Computed values

compound	case	functional	remark	ΔH_298 with respect to the isolated reactants [kJ mol⁻¹]
intermediate complex in the ligand exchange MoF6 + AlH(CH3)2 → MoHF5 + Al(CH3)2F in the gas phase	singlet, with both the old and the new bonds	ωB97M-V//ωB97X-D3(BJ)	not checked against measurements	-122.1
intermediate along the protonolysis pathway RhF6(g) + HI(g) → RhF5I(g) + HF(g)	quartet, whose only reacting bonds are the old Rh-F and the new H-F	PW6B95-D3(BJ)//ωB97X-D3(BJ)	not checked against measurements	-242.2